Computed values

| Compound | System | Functional | Remark | Average energy change of the reaction per molecule [eV] | re-adsorption reaction energy of the least strongly bound molecule [eV] |
|---|---|---|---|---|---|
| wurtzite CoO(0001) with 5.7 bridging OH per nm² (a model of cobalt's native oxide) | full inhibitor layer of acetic acid (bound by AcOH + OH* → C2H3O2* + H2O), 1.40 nm² cell, 5.7 molecules per nm² | HSE06-D3(BJ)//r2SCAN+rVV10 | r2SCAN+rVV10 missed its lab check on layers' densities and losses | -0.99 | -0.93 |
| Si(100)-(2×1), with one NH2 and one H on each dimer, and every NH2 on the same side of the row | full inhibitor layer of butanethiol (bound by BuSH + NH2* → C4H9S* + NH3), 1.18 nm² cell, 3.4 molecules per nm² | optB88-vdW//r2SCAN+rVV10 | r2SCAN+rVV10 missed its lab check on layers' densities and losses; this layer may not form | -0.70 | -0.64 |
| clean ruthenium (0001) surface | full inhibitor layer of phenol (bound by phenol → C6H5O* + ½ H2), 1.57 nm² slab cell, inhibitor loading 2.5 molecules/nm² | r2SCAN+rVV10 | this method missed its lab check on layers' densities and losses | -2.84 | -2.24 |
| amorphous WO₃ with 4.1 OH/nm² (model of the native oxide on W) | full inhibitor layer of 3-hexyne (bound by hexyne + H* → C6H11*), 1.46 nm² slab cell, inhibitor loading 2.7 molecules/nm² | r2SCAN+rVV10 | this method missed its lab check on layers' densities and losses; one patch of a glass that a learned potential made | -1.70 | -1.43 |